Simulation summary

O_i in a-InGaZnO4 (quench rate 270 K/ps), at a site where it rests at charge 0 as a peroxide ion, with O bonded to Zn at 2.00 Å, In at 2.09 Å, and O bonded to In at 2.12 Å, Zn at 2.27 Å, Zn at 2.32 Å by r²SCAN (remark: a learned potential made the glass; not checked against measurements, and a related check on crystals missed; one site in one model; includes a lasting rearrangement of the glass; the holes would rather be in the valence band) => transition level above valence band (0/-2) -0.01 eV
an extra Co atom in amorphous GeS2, mean over cells' lowest sites by HSE06 on r2SCAN geometries (remark: not checked against measurements; a learned potential made the glass; the guest binds to a flaw of the glass in some cells; charge or spin leaves the guest in some cells; an electronic state is unsure; inside a band) => transition level above valence band (+3/+2) -0.64 eV
interstitial Sc atom in fluorinated silicate glass (SiOF) containing 7% F, energetically preferred site of each cell, arithmetic mean over cells by PBEsol on r2SCAN geometries (remark: not checked against measurements; the glass is a bond-switching model) => transition level above valence band (+3/+2) 1.45 eV, transition level above valence band (+2/+1) 1.62 eV, transition level above valence band (+1/0) 4.68 eV
zinc-blende CdS (space group F-43m), Re on Cd's site by G0W0@r2SCAN + r2SCAN relaxation energies (remark: spin-orbit coupling matters here, and is left out; less sure for a partly filled d or f shell; not converged with the cell's size; not checked against measurements) => transition level above valence band (+2/+1) 1.34 eV
ceria (CeO2) (space group Fm-3m), Sc on Ce's site, net spin 3 μB at charge +2 and 2 μB at charge +1 by HISS (remark: the same atoms are lower as another defect; the host itself traps this carrier about as well; this method missed its lab check) => transition level above valence band (+2/+1) 1.10 eV, transition level below conduction band (+2/+1) 3.18 eV
cubic MgZn7Se8 (magnesium zinc selenide) (space group F-43m), O_i defect, ordered phase of the alloy by DD-RSH-CAM (remark: a lower state may be missing; this method missed its lab check) => transition level above valence band (0/-2) 2.04 eV, transition level below conduction band (0/-2) 1.16 eV
GaN (gallium(III) nitride), Mg_Ga-Li_Ga complex, total spin moment of 2 μB in the -1 charge state and 1 μB in the -2 charge state by r²SCAN (remark: the pair isn't bound at some charges; this method missed its lab check) => transition level above valence band (-1/-2) 0.57 eV, transition level below conduction band (-1/-2) 1.79 eV
monoclinic Al7BN8 (space group Cm), Si_N defect, ordered alloy, 2a site coordinated by 1 B and 3 Al at an average distance of 1.83 Å by r2SCAN with HSE06 band edges (remark: an unsure finite-size correction; the host's gap may be too narrow; this method missed its lab check) => transition level above valence band (+5/+4) 1.96 eV, transition level below conduction band (+5/+4) 3.12 eV, transition level above valence band (+4/+3) 2.22 eV, transition level below conduction band (+4/+3) 2.86 eV, transition level above valence band (+3/0) 2.55 eV, transition level below conduction band (+3/0) 2.54 eV
hexagonal lanthana (space group P-3m1), Cr_La defect, total spin moment of 5 μB in the -2 charge state and 4 μB in the -3 charge state by DD-r2SCAN (remark: one charge is never the lowest (negative U); the spin is unsure; it has rearranged away from the named sites) => transition level above valence band (-2/-3) 5.30 eV, transition level below conduction band (-2/-3) 0.74 eV
Ti interstitial in a-Si3N4, energetically preferred site of each cell, arithmetic mean over cells by PBEsol on r2SCAN geometries (remark: not checked against measurements; a learned potential made the glass; the guest binds to a flaw of the glass in some cells; this method may prefer other sites; inside a band) => transition level above valence band (+4/+3) -0.24 eV
ferroelectric LiTaO3 (space group R3c), Pd on Li's site by HSE06 (remark: less sure for a partly filled d or f shell; the host's gap is unsure) => transition level above valence band (+1/0) 3.45 eV, transition level below conduction band (+1/0) 1.97 eV, transition level above valence band (0/-1) 3.86 eV, transition level below conduction band (0/-1) 1.57 eV
cubic GaAl3P4 (gallium aluminum phosphide) (space group P-43m), N_i defect, ordered phase of the alloy by G0W0@r2SCAN + r2SCAN relaxation energies (remark: a lower state may be missing; not converged with the cell's size; not checked against measurements) => transition level above valence band (+1/0) 0.58 eV, transition level above valence band (0/-1) 1.63 eV